{"compound": "CoAl3(0001)", "space_group": "P6_3/mmc, #194", "system": "11.2 Å thick", "method": "r2SCAN", "specific surface energy [J m-2]": 1.72}